DFT results

We ran PET-OMat corrected by r2SCAN+U, by classical dynamics at 300 K on cobaltous arsenate (P2₁/c) (temperature: 1200) and found that its linear thermal expansion at 300 K in dynamics under a potential corrected by DFT is 12.0 10⁻⁶/K.
We ran PET-OMat corrected by r2SCAN, by classical dynamics at 300 K on cubic manganese hexafluorozirconate (Fm-3m) and found that its linear thermal expansion at 300 K in dynamics under a potential corrected by DFT is -4.7 10⁻⁶/K.
When AlCrF₆ (Fm-3m) is calculated with PET-OMat corrected by r2SCAN, by classical dynamics at 300 K, the linear thermal expansion at 300 K in dynamics under a potential corrected by DFT is 19.1 10⁻⁶/K.
When CaF₆Nb (R-3m) is calculated with PET-OMat corrected by r2SCAN, by classical dynamics at 300 K, the linear thermal expansion at 300 K in dynamics under a potential corrected by DFT is -1.7 10⁻⁶/K.
We ran PET-MAD corrected by r2SCAN, by classical dynamics at 300 K on BiO₃Sr (P2₁/c) and found that its linear thermal expansion at 300 K in dynamics under a potential corrected by DFT is 13.6 10⁻⁶/K.
We ran PET-MAD corrected by r2SCAN, by classical dynamics at 300 K on Ca2HfO4 (Pbam) and found that its linear thermal expansion at 300 K in dynamics under a potential corrected by DFT is 11.7 10⁻⁶/K.